Calculated properties

According to GGA-PBEsol, PtSTe (P3m1) has an average DOS within approximately ±0.2 eV of the Fermi level of 0.270 states/eV per atom and a mean Fermi velocity ⟨v_F⟩ of 4.949 10⁵ m/s.
At the GGA-PBEsol level, the nickel monosilicide(001) surface (Pmmn, #59) (thickness t = 9.4 Å) shows an average DOS within approximately ±0.2 eV of the Fermi level of 0.478 states/eV per atom.